InBiS₄ [P2/m, no. 10] by r2SCAN+rVV10 → phonon mean free path at 50% cumulative lattice thermal conductivity at room temperature (BTE, r2SCAN) 27.1 nm, relative weight of four-phonon processes in the scattering of heat-conducting phonons at room temperature (r2SCAN Boltzmann transport) 8.0 %
InY₄N₃ [P6₃/mmc, no. 194] by DFT (r2SCAN) → phonon mean free path at 50% cumulative lattice thermal conductivity at room temperature (BTE, r2SCAN) 16.1 nm, relative weight of four-phonon processes in the scattering of heat-conducting phonons at room temperature (r2SCAN Boltzmann transport) 5.0 %